Simulation summary

When VMnIrNi (Pmmm) (+2% uniaxial strain along [100]) is calculated with r2SCAN (remark: doubtful), the cell volume per atom is 12.8 A^3/atom.